Computed values

CrMo, slab cut parallel to the (110) plane, about 10 Å thick, with Fe for the outermost Cr / PBEsol / ⟨dNN⟩ 2.500 angstrom / vertical distance between the top and bottom atoms 8.425 angstrom / first-neighbor distance from a substitutional site to the film's host atoms 2.421 angstrom
ordered Zr0.5Ti0.5Te2 in P2/m / v2-sregTM / density of states within about 0.4 eV of the Fermi energy 0.428 states/eV per atom
YScO3 (yttrium orthoscandate) in R-3, neutral interstitial fluorine, 40-atom cell / LDA / cell spin magnetic moment 1 Bohr magnetons / largest local magnetic moment (spin contribution) 0.629 Bohr magnetons
YScCTe in P63mc, neutral C interstitial, 32-atom cell / r2SCAN / density of states within about 0.4 eV of the Fermi energy 0.231 states/eV per atom